Simulation summary

crystal & theory & remark & energy of the septet relative to the quintet [kJ/mol] \\
\hline
gaseous ReF & r²SCAN-D4//PBE0-D3(BJ) & a ground state's spin is unsure & -8 \\